Computed values

r2SCAN+rVV10 predicts that the reaction Ti-O + H2O → Ti-OH + H-O of one molecule with one Ti-O bond in amorphous TiO2 (at one 1.77 Å bond picked as typical, with the attacked Ti bonded to 6 O, and the leaving O to 2 Ti at an angle of 155° to the bond) (remark: this method missed its lab check on reaction energies; a learned potential made the glass; other bonds change too; the search is unsure in glasses with a metal; the attacked bond doesn't fully break) has an energy of the product minus that of the free molecule plus the empty glass of 0.41 eV. RPBE//rev-vdW-DF2 gives C-O bond scission in adsorbed CO to give C* + O* on Al/Rh-terminated RhAl(110) (remark: not checked against measurements) a surface reaction energy ΔE, each adsorbate in its own cell of 1.98 eV.